Simulation summary

Within ωB97X-D3(BJ), the gas-phase oxidative addition Ru(CH3)Cp(CO) + HI → RuH(CH3)CpI(CO) is found to have a r(I···H) in the product (cleaved bond) of 2.54 angstrom, a MBO(I···H) for the cleaved bond in the product of 0.04, a length of the new ruthenium–iodine bond in the reaction product of 2.66 angstrom, a Mayer bond order between the newly bonded Ru and I atoms in the product of 0.90, a length of the new ruthenium–hydrogen bond in the reaction product of 1.57 angstrom and a Mayer bond order between the newly bonded Ru and H atoms in the product of 0.76.
the reactant complex of the gas-phase oxidative addition Ru(PhEt) + HI → RuH(PhEt)I (triplet; PhEt: ethylbenzene) was studied in ωB97X-D3(BJ), where its r_I–H (bond cleaved in the reaction) equals 1.62 angstrom, its iodine-hydrogen bond order from Mayer analysis for the bond that the reaction breaks equals 0.93, its r_Ru–I (bond formed during the reaction) equals 2.62 angstrom, its MBO(Ru–I) for the bond formed during the reaction equals 0.58, its r_Ru–H (bond formed during the reaction) equals 3.52 angstrom and its MBO(Ru–H) for the bond formed during the reaction equals 0.03.
Within ωB97X-D3(BJ), the gas-phase reaction of PtCl2(CO)2 with HI giving the oxidative-addition product PtHCl2I(CO)2 is found to have a r(I···H) in the product (cleaved bond) of 2.83 angstrom, a MBO(I···H) for the cleaved bond in the product of 0.07, a length of the new platinum–iodine bond in the reaction product of 2.58 angstrom, a Mayer bond order between the newly bonded Pt and I atoms in the product of 0.83, a length of the new platinum–hydrogen bond in the reaction product of 1.54 angstrom and a Mayer bond order between the newly bonded Pt and H atoms in the product of 0.81.
the gas-phase oxidative addition Ir(C2H4)Cp + HI → IrH(C2H4)CpI was studied in ωB97X-D3(BJ), where its r(I···H) in the product (cleaved bond) equals 2.77 angstrom, its MBO(I···H) for the cleaved bond in the product equals 0.04, its length of the new iridium–iodine bond in the reaction product equals 2.62 angstrom, its Mayer bond order between the newly bonded Ir and I atoms in the product equals 0.81, its length of the new iridium–hydrogen bond in the reaction product equals 1.57 angstrom and its Mayer bond order between the newly bonded Ir and H atoms in the product equals 0.83.
the transition state of the gas-phase oxidative addition Ru(cymene) + HI → RuH(cymene)I (triplet path; cymene: p-cymene) was studied in ωB97X-D3(BJ), where its I-H distance (breaking bond) equals 1.63 angstrom, its Mayer bond order of the breaking I–H bond equals 0.90, its Ru···I separation in the nascent bond equals 2.67 angstrom, its Mayer bond order of the forming Ru-I bond equals 0.52, its Ru···H separation in the nascent bond equals 2.63 angstrom and its Mayer bond order of the forming Ru-H bond equals 0.07.
the transition state of the gas-phase oxidative addition Ru(tmm)(CO)2 + HI → RuH(tmm)I(CO)2 (singlet path; tmm: trimethylenemethane) was studied in ωB97X-D3(BJ), where its I-H distance (breaking bond) equals 1.62 angstrom, its Mayer bond order of the breaking I–H bond equals 0.88, its Ru···I separation in the nascent bond equals 2.83 angstrom, its Mayer bond order of the forming Ru-I bond equals 0.42, its Ru···H separation in the nascent bond equals 2.44 angstrom and its Mayer bond order of the forming Ru-H bond equals 0.07.
the gas-phase reaction of Ru(dmbd)(CO)2 with HI yielding RuH(dmbd)I(CO)2 via oxidative addition (dmbd: 2,3-dimethylbutadiene) was studied in ωB97X-D3(BJ) (remark: a species has a lower, rearranged form; the path may end in a higher isomer of the product), where its r(I···H) in the product (cleaved bond) equals 4.24 angstrom, its MBO(I···H) for the cleaved bond in the product equals 0.03, its length of the new ruthenium–iodine bond in the reaction product equals 2.73 angstrom, its Mayer bond order between the newly bonded Ru and I atoms in the product equals 0.84, its length of the new ruthenium–hydrogen bond in the reaction product equals 1.59 angstrom and its Mayer bond order between the newly bonded Ru and H atoms in the product equals 0.79.
the gas-phase oxidative addition Pt(CH3)2(cod) + HI → PtH(CH3)2(cod)I (cod: 1,5-cyclooctadiene) was studied in ωB97X-D3(BJ) (remark: a species has a lower, rearranged form; the path may end in a higher isomer of the product), where its r(I···H) in the product (cleaved bond) equals 4.25 angstrom, its MBO(I···H) for the cleaved bond in the product equals 0.12, its length of the new platinum–iodine bond in the reaction product equals 2.72 angstrom, its Mayer bond order between the newly bonded Pt and I atoms in the product equals 0.70, its length of the new platinum–hydrogen bond in the reaction product equals 1.56 angstrom and its Mayer bond order between the newly bonded Pt and H atoms in the product equals 0.77.
Within ωB97X-D3(BJ), an oxidative-addition intermediate for Ni(CO)3(g) + HI(g) → NiHI(CO)3(g) (singlet, with both the old and the new bonds) is found to have a r_I–H (bond cleaved in the reaction) of 1.76 angstrom, an iodine-hydrogen bond order from Mayer analysis for the bond that the reaction breaks of 0.61, a r_Ni–I (bond formed during the reaction) of 2.65 angstrom, a MBO(Ni–I) for the bond formed during the reaction of 0.52, a r_Ni–H (bond formed during the reaction) of 1.62 angstrom and a MBO(Ni–H) for the bond formed during the reaction of 0.34.
gaseous HI⁻ (doublet, in loosely held pieces, anion of: hydrogen iodide) was studied in ωB97X-D3(BJ), where its distance between I and H equals 2.380 angstrom.
Within ωB97X-D3(BJ), Ir(acac)(CO) + HI → IrH(acac)I(CO) (gas-phase oxidative addition) (acac: acetylacetonate) is found to have a r(I···H) in the product (cleaved bond) of 3.02 angstrom, a MBO(I···H) for the cleaved bond in the product of 0.04, a length of the new iridium–iodine bond in the reaction product of 2.58 angstrom, a Mayer bond order between the newly bonded Ir and I atoms in the product of 0.90, a length of the new iridium–hydrogen bond in the reaction product of 1.53 angstrom and a Mayer bond order between the newly bonded Ir and H atoms in the product of 0.96.
the transition state of the gas-phase oxidative addition Ir(EtCp) + HI → IrH(EtCp)I (triplet path) was studied in ωB97X-D3(BJ), where its I-H distance (breaking bond) equals 1.64 angstrom, its Mayer bond order of the breaking I–H bond equals 0.88, its Ir···I separation in the nascent bond equals 2.59 angstrom, its Mayer bond order of the forming Ir-I bond equals 0.63, its Ir···H separation in the nascent bond equals 2.53 angstrom and its Mayer bond order of the forming Ir-H bond equals 0.09.
Within ωB97X-D3(BJ), the reactant complex of the gas-phase oxidative addition Ir(acac) + HI → IrH(acac)I (singlet; acac: acetylacetonate) is found to have a r_I–H (bond cleaved in the reaction) of 1.63 angstrom, an iodine-hydrogen bond order from Mayer analysis for the bond that the reaction breaks of 0.92, a r_Ir–I (bond formed during the reaction) of 2.52 angstrom, a MBO(Ir–I) for the bond formed during the reaction of 0.80, a r_Ir–H (bond formed during the reaction) of 3.35 angstrom and a MBO(Ir–H) for the bond formed during the reaction of 0.04.
Within ωB97X-D3(BJ), the gas-phase reaction of RhCl(CO)2 with HI giving the oxidative-addition product RhHClI(CO)2 is found to have a r(I···H) in the product (cleaved bond) of 2.94 angstrom, a MBO(I···H) for the cleaved bond in the product of 0.00, a length of the new rhodium–iodine bond in the reaction product of 2.58 angstrom, a Mayer bond order between the newly bonded Rh and I atoms in the product of 0.98, a length of the new rhodium–hydrogen bond in the reaction product of 1.49 angstrom and a Mayer bond order between the newly bonded Rh and H atoms in the product of 0.94.
Within ωB97X-D3(BJ), the reactant complex of the gas-phase oxidative addition PtCl2(CO) + HI → PtHCl2I(CO) (singlet) is found to have a r_I–H (bond cleaved in the reaction) of 1.62 angstrom, an iodine-hydrogen bond order from Mayer analysis for the bond that the reaction breaks of 0.95, a r_Pt–I (bond formed during the reaction) of 2.60 angstrom, a MBO(Pt–I) for the bond formed during the reaction of 0.53, a r_Pt–H (bond formed during the reaction) of 3.25 angstrom and a MBO(Pt–H) for the bond formed during the reaction of 0.00.
Within ωB97X-D3(BJ), the reactant complex of the gas-phase oxidative addition Pt(CH3)2 + HI → PtH(CH3)2I (singlet) is found to have a r_I–H (bond cleaved in the reaction) of 1.62 angstrom, an iodine-hydrogen bond order from Mayer analysis for the bond that the reaction breaks of 0.95, a r_Pt–I (bond formed during the reaction) of 2.65 angstrom, a MBO(Pt–I) for the bond formed during the reaction of 0.46, a r_Pt–H (bond formed during the reaction) of 3.39 angstrom and a MBO(Pt–H) for the bond formed during the reaction of 0.00.